Simulation summary

Calculations on Zn2MnAs2O8 (P-1, no. 2) with r²SCAN+U yield a magnetic moment of 0.00 μ_B/atom.
Calculations on PdFe2Y6 (Immm, no. 71) with DFT (r2SCAN) yield a magnetic moment of 0.00 μ_B/atom.
With DFT (r2SCAN), we obtain for Co4LaNaP4 (P4/mmm, no. 123) a magnetic moment of 0.24 μ_B/atom.
Calculations on MgSr2Ba5 (Pmc21, no. 26) with DFT (r2SCAN) yield a magnetic moment of 0.00 μ_B/atom.
Calculations on Gd5Ge3O (P63/mcm, no. 193) with DFT (r2SCAN) yield a magnetic moment of 4.01 μ_B/atom.
Calculations on EuMgCdP2 (P3m1) with DFT (r2SCAN) yield a magnetic moment of 1.40 μ_B/atom.
Calculations on PuLa2Rb2O6 (C2/m, no. 12) with DFT (r2SCAN) yield a magnetic moment of 0.36 μ_B/atom.
Calculations on AlCoNi2 (I4/mmm, no. 139) with DFT (r2SCAN) yield a magnetic moment of 0.54 μ_B/atom.
With DFT (r2SCAN), we obtain for Pt3Rh4Co2 (C2/m, no. 12) a magnetic moment of 0.84 μ_B/atom.
Calculations on La6ScZn2 (C2/m) with DFT (r2SCAN) yield a magnetic moment of 0.04 μ_B/atom.
With r²SCAN+U+rVV10, we obtain for NiTeI2 (P21/m, no. 11) a magnetic moment of 0.00 μ_B/atom.
With r²SCAN+U, we obtain for MoCu3La4O12 (P21/m, no. 11) a magnetic moment of 0.00 μ_B/atom.
Calculations on HgRb4F7 (C2/m, no. 12) with DFT (r2SCAN) yield a magnetic moment of 0.00 μ_B/atom.
With DFT (r2SCAN), we obtain for AgLi2F4 (C2/c, no. 15) a magnetic moment of 0.00 μ_B/atom.
With DFT (r2SCAN), we obtain for LaNi9Zn2 (P4/mbm) a magnetic moment of 0.38 μ_B/atom.
With DFT (r2SCAN), we obtain for PuScNa2O6 (R-3, no. 148) a magnetic moment of 0.00 μ_B/atom.